Computed values

[HSE06] rhombohedral CdPb3Ta4O14 (R-3m): density ρ = 9.283 g/cc, mean nearest-neighbour distance = 2.054 Å, unit cell dimension a = 7.541 Å, lattice parameter c = 18.33 Å, mean bond length at the Pb site for 2-fold coordination = 2.392 Å, mean bond length at the Cd site for 2-fold coordination = 2.064 Å
[HSE06+D3] orthorhombic Zr2O2TeS (Imma): density ρ = 5.608 g/cc, mean nearest-neighbour distance = 2.396 Å, unit cell dimension a = 4.971 Å, cell length b = 4.977 Å, lattice parameter c = 17.91 Å, mean bond length at the Te site for 12-fold coordination = 3.339 Å
[PBEsol] tetragonal LaSbO2Te (I4mm): density ρ = 7.141 g/cc, mean nearest-neighbour distance = 2.489 Å, mean bond length at the Sb site for 4-fold coordination = 2.232 Å
[r²SCAN] tetragonal Hf2Zr3Ti5Zn10 (I4mm): density ρ = 7.593 g/cc, mean nearest-neighbour distance = 2.762 Å, unit cell dimension a = 4.543 Å, lattice parameter c = 32.30 Å, mean bond length at the Zr site for 8-fold coordination = 2.796 Å, mean bond length at the Ti site for 8-fold coordination = 2.762 Å
[r²SCAN] chalcopyrite AgAlS2: density ρ = 3.903 g/cc, mean nearest-neighbour distance = 2.333 Å, unit cell dimension a = 5.723 Å, lattice parameter c = 10.34 Å, mean bond length at the Al site for 4-fold coordination = 2.256 Å; vs experimental value: density = 3.94 g/cm³ (chalcopyrite), a = 5.69 Å (chalcopyrite, X-ray diffraction)
[HSE06] orthorhombic InAl2GaAs2P2 (Pmm2): density ρ = 4.099 g/cc, mean nearest-neighbour distance = 2.421 Å, unit cell dimension a = 4.000 Å, cell length b = 8.044 Å, lattice parameter c = 5.669 Å, mean bond length at the Ga site for 4-fold coordination = 2.418 Å
[HSE06] monoclinic ScAg3AsPO8 (Cm): density ρ = 5.430 g/cc, mean nearest-neighbour distance = 1.783 Å, unit cell dimension a = 8.921 Å, cell length b = 5.668 Å, lattice parameter c = 7.316 Å, β angle of the conventional unit cell = 95.08 deg
[r²SCAN] cubic TaV3Mn4Co8 (Pm-3m): density ρ = 8.717 g/cc, mean nearest-neighbour distance = 2.491 Å, unit cell dimension a = 5.801 Å, mean bond length at the Ta site for 8-fold coordination = 2.555 Å, mean bond length at the V site for 8-fold coordination = 2.498 Å
[HSE06] ZrTiNi2InSb (Fdd2): density ρ = 7.604 g/cc, mean nearest-neighbour distance = 2.556 Å, unit cell dimension a = 8.465 Å, cell length b = 8.485 Å, lattice parameter c = 11.99 Å, mean bond length at the Ti site for 4-fold coordination = 2.567 Å
[PBEsol] monoclinic Ag4CuNiAl2Te8 (C2): density ρ = 6.019 g/cc, mean nearest-neighbour distance = 2.555 Å, unit cell dimension a = 8.634 Å, cell length b = 12.03 Å, lattice parameter c = 8.648 Å, β angle of the conventional unit cell = 90.16 deg
[r²SCAN] trigonal Mg4BC (P3m1): density ρ = 2.259 g/cc, mean nearest-neighbour distance = 2.392 Å, unit cell dimension a = 2.941 Å, lattice parameter c = 11.78 Å, mean bond length at the B site for 3-fold coordination = 1.698 Å, mean bond length at the C site for 3-fold coordination = 1.698 Å
[r²SCAN] monoclinic NaHf2ZrO6 (Cm): density ρ = 7.461 g/cc, mean nearest-neighbour distance = 2.075 Å, unit cell dimension a = 14.26 Å, cell length b = 3.175 Å, lattice parameter c = 5.576 Å, β angle of the conventional unit cell = 90.82 deg
[r²SCAN] orthorhombic CuNiAl3 (Cmcm): density ρ = 5.138 g/cc, mean nearest-neighbour distance = 2.521 Å, unit cell dimension a = 3.951 Å, lattice parameter c = 3.953 Å, mean bond length at the Ni site for 8-fold coordination = 2.526 Å, mean bond length at the Cu site for 8-fold coordination = 2.526 Å
[r²SCAN] orthorhombic ScNi4Pt (Cmmm): density ρ = 9.796 g/cc, mean nearest-neighbour distance = 2.443 Å, unit cell dimension a = 4.652 Å, cell length b = 8.721 Å, lattice parameter c = 3.968 Å, mean bond length at the Ni site for 6-fold coordination = 2.395 Å
[r²SCAN] Cd4Sn3GeAs8 (I-4m2): density ρ = 5.547 g/cc, mean nearest-neighbour distance = 2.588 Å, unit cell dimension a = 8.456 Å, lattice parameter c = 12.37 Å, mean bond length at the Ge site for 4-fold coordination = 2.509 Å, mean bond length at the Sn site for 4-fold coordination = 2.640 Å
[r²SCAN] Cr3PtAu4 (Cmmm) (remark: not the ground state): density ρ = 14.23 g/cc, mean nearest-neighbour distance = 2.758 Å, unit cell dimension a = 7.483 Å, cell length b = 8.280 Å, lattice parameter c = 4.290 Å, mean bond length at the Pt site for 12-fold coordination = 2.868 Å
[r²SCAN] tetragonal ordered Mo2.5W0.5Si (P-4m2): density ρ = 10.22 g/cc, mean nearest-neighbour distance = 2.515 Å, unit cell dimension a = 4.880 Å, lattice parameter c = 4.909 Å, mean bond length at the Mo site for 14-fold coordination = 2.842 Å, mean bond length at the W site for 14-fold coordination = 2.840 Å
[r²SCAN] orthorhombic ordered Hf1.5Ti0.5Ru (Amm2): density ρ = 12.34 g/cc, mean nearest-neighbour distance = 2.749 Å, unit cell dimension a = 4.534 Å, cell length b = 4.533 Å, lattice parameter c = 10.28 Å, mean bond length at the Hf site for 14-fold coordination = 3.048 Å
[HSE06] monoclinic La2InGaO6 (P2_1/c): density ρ = 7.175 g/cc, mean nearest-neighbour distance = 2.095 Å, unit cell dimension a = 5.608 Å, cell length b = 5.748 Å, lattice parameter c = 9.756 Å, β angle of the conventional unit cell = 124.7 deg
[PBEsol] rhombohedral ZnCdSn2O6 (R3): density ρ = 7.105 g/cc, mean nearest-neighbour distance = 2.063 Å, unit cell dimension a = 5.415 Å, lattice parameter c = 14.11 Å, mean bond length at the Zn site for 3-fold coordination = 2.051 Å, mean bond length at the Cd site for 3-fold coordination = 2.172 Å
[PBEsol] Ca2CuNiSi4 (Imm2): density ρ = 3.769 g/cc, mean nearest-neighbour distance = 2.482 Å, unit cell dimension a = 3.857 Å, cell length b = 21.38 Å, lattice parameter c = 6.725 Å, mean bond length at the Ni site for 6-fold coordination = 2.316 Å
[r²SCAN] tetragonal LuScNb2Si2 (P4mm): density ρ = 6.672 g/cc, mean nearest-neighbour distance = 2.776 Å, mean bond length at the Sc site for 5-fold coordination = 2.884 Å, mean bond length at the Lu site for 5-fold coordination = 2.884 Å
[rev-vdW-DF2] HfSn2S2Te4 (Cm): density ρ = 6.292 g/cc, mean nearest-neighbour distance = 2.748 Å, unit cell dimension a = 13.63 Å, cell length b = 3.884 Å, lattice parameter c = 10.09 Å, β angle of the conventional unit cell = 101.8 deg
[r²SCAN] tetragonal Cu4CrFeSn2S8 (I-4m2): density ρ = 4.458 g/cc, mean nearest-neighbour distance = 2.323 Å, unit cell dimension a = 7.767 Å, lattice parameter c = 10.57 Å, mean bond length at the Fe site for 4-fold coordination = 2.327 Å, mean bond length at the Cr site for 4-fold coordination = 2.371 Å